crystal; space group; case; theory; density of states within about 0.2 eV of the Fermi level [states/eV per atom]; spin polarisation near the Fermi level [%]; largest spin moment on one atom [μB]
FeCoNi (010); Imm2; slab thickness = 5.2 Å; DFT (LDA); 1.394; -53.23; 2.658